{"formula": "As1 Bi2 P5 S12", "sg": "Pm, #6", "xc": "rVV10", "atomic volume [Å³ per atom]": 23}
{"formula": "Ba1 Pt2 Y1", "sg": "P4/mmm, #123", "xc": "r2SCAN+SOC", "atomic volume [Å³ per atom]": 24}
{"formula": "ilmenite-type CdSnO3", "xc": "DFT-r2SCAN", "atomic volume [Å³ per atom]": 13}
{"formula": "Ru1 Ta2", "sg": "P4/mmm, #123", "xc": "DFT-PBEsol", "atomic volume [Å³ per atom]": 16}
{"formula": "Cs3 Na1 O8 W2", "sg": "P-3m1, #164", "xc": "DFT-PBEsol", "atomic volume [Å³ per atom]": 20}
{"formula": "Ag1 Cu1 Hf2", "sg": "P4mm, #99", "xc": "PET-MAD-S 1.6 (machine-learned potential)", "atomic volume [Å³ per atom]": 18}
{"formula": "Ca1 N1 O2 Sb1", "sg": "Ima2, #46", "xc": "DFT-r2SCAN", "atomic volume [Å³ per atom]": 12}
{"formula": "half-Heusler ZrIrSb", "xc": "DFT-r2SCAN", "atomic volume [Å³ per atom]": 21}
{"formula": "Ni1 Pd1 Sn4", "sg": "R-3m, #166", "xc": "BEEF-vdW", "atomic volume [Å³ per atom]": 23}
{"formula": "Mo1 Se2 Te2 W1", "sg": "P-6m2, #187", "xc": "DFT (LDA)", "atomic volume [Å³ per atom]": 22}
{"formula": "Al3 Rh1", "sg": "Cmcm, #63", "xc": "PET-OMAD-S (machine-learned potential)", "atomic volume [Å³ per atom]": 14}
{"formula": "Al3 Ca3 Ge2 Zn1", "sg": "P-62m, #189", "xc": "SOGGA", "atomic volume [Å³ per atom]": 20}